Computed values

SCAN run on BeO (P42/mnm) finished: hole mass (harmonic mean over directions) = 1.201 m_e, median energy of the optical transitions = 15.21 eV
r2SCAN run on BaZnSb2 (P4/nmm), biaxially strained by +1.6% in the (001) plane finished: volume = 31 Å³ per atom
PBEsol run on Rb2K2ZnP2 (R-3m) finished: bulk modulus = 17 GPa
PET-OMat-S (machine-learned potential) run on Co5AlCu (I4mm) finished: shear modulus (Hill average) = 65.27 GPa, Young's modulus (Hill average) = 173.7 GPa, elastic constant C11 = 262.2 GPa, elastic constant C12 = 84.92 GPa, elastic constant C13 = 164.8 GPa, elastic constant C33 = 185.2 GPa
r2SCAN run on CeIrAl4Ga2 (P4/mmm) finished: theoretical band gap = 0.0 eV
HSE06 run on Ba2MnSeO6 (P4/mmm) (remark: not the ground state) finished: volume = 13 Å³ per atom
r2SCAN run on AgC2N3 (Pnma) finished: longest distance from Ag to its first shell of neighbours = 2.076 Å
PBEsol run on Fe4Mn3Ni (Pmmm) finished: density = 8.657 g/cm³, mean distance to the nearest neighbour = 2.393 Å, lattice constant a = 2.767 Å, lattice constant b = 3.942 Å, lattice constant c = 7.858 Å, mean distance from the Mn site to its first shell of neighbours = 2.527 Å
r2SCAN run on As2SnTeSe4 (P1), at the lattice parameters of Sb2SnTeSe4 (remark: doubtful) finished: mean electron mass = 0.65 electron masses
PBEsol run on D019 Fe3Ga, -1% axial strain in the [0001] direction finished: energy relative to the unstrained cell = 1.106 meV/atom, uniaxial stress, positive in tension = -2.629 GPa
rigid-ion Morse (force field) run on MgCoO2 (Pmmm) finished: volume = 10 Å³ per atom
PET-OMat-S (machine-learned potential) run on MoCr4Ga (F-43m) finished: energy of formation = 0.0 eV per atom
sX-LDA run on HNiOF (R3m), parallel spins finished: largest spin moment on one atom = 1.808 μB
PET-OMAD-S (machine-learned potential) run on LaAuGa6 (P4/mmm), biaxially strained by -1.5% in the (001) plane finished: energy relative to the unstrained cell = 2.336 meV/atom, mean in-plane stress, positive in tension = -1.089 GPa
PBEsol run on VWAs2 (Pmc21) finished: energy of formation = -0.3 eV per atom
SevenNet-l3i5 (machine-learned potential) run on TaNi5 (P4/mmm) finished: elastic constant C11 = 176.7 GPa, elastic constant C12 = 211.9 GPa, elastic constant C13 = 138.5 GPa, elastic constant C33 = 295.7 GPa, elastic constant C44 = 54.68 GPa
r²SCAN+D3(BJ) run on fluorite-type SrCl2 (Fm-3m) finished: energy relative to the P63/mmc structure = -149.0 meV/atom
LDA run on CsCl-type CoSi finished: volume = 10 Å³ per atom
MACE-MPA-0+D3(BJ) (machine-learned potential) run on In6As5Sb (P3m1) finished: bulk modulus = 54 GPa
HSE06 run on FeSnAl (I4mm) finished: net moment = 0.4 μB per atom
WC run on Zr2TiCo2Si3 (Cmc21), biaxially strained by +1% in the (001) plane finished: density of states within about 0.4 eV of the Fermi level = 0.795 states/eV per atom
revTPSS run on GaB3NP3 (Pm) (remark: doubtful: it includes the strain energy of another functional's geometry) finished: energy of formation = 0.0 eV per atom
r2SCAN run on Mg4SSe2Te (Pmm2), at 2 GPa finished: lattice constant a = 4.192 Å, lattice constant b = 8.442 Å, lattice constant c = 5.847 Å, density = 3.329 g/cm³, mean distance to the nearest neighbour = 2.512 Å
r2SCAN run on NiPt3Te4 (Fmmm), +1% biaxial strain in the (001) plane finished: lattice constant a = 7.833 Å, lattice constant b = 7.989 Å, lattice constant c = 13.33 Å, density = 9.193 g/cm³, mean distance to the nearest neighbour = 2.550 Å, shortest distance from Ni to its first shell of neighbours = 2.514 Å